According to DFT-PBEsol, Cu4La4S7O (R3m) (remark: doubtful: the cell and its end members may not have kept one structure) has an alloy formation enthalpy from the R-3m parent compounds LaCuO2 and LaCuS2 of 30.69 meV per atom.

According to optB88-vdW, CuLaSO (R3m) (remark: doubtful: it includes the strain energy of another functional's geometry) has an alloy formation enthalpy from the R-3m parent compounds LaCuO2 and LaCuS2 of 36.30 meV per atom.